{"compound": "Na2CdSiSe4", "space_group": "I-42m", "system": "neutral Se interstitial, 32-atom cell, from the pure elements", "method": "DFT (PBEsol)", "defect formation energy [eV]": 1.3}
{"compound": "La2SbSe", "space_group": "P4/mmm", "system": "neutral La vacancy (next to 4 Sb and 2 Se), 32-atom cell, from the pure elements", "method": "optB88-vdW", "defect formation energy [eV]": 3.2}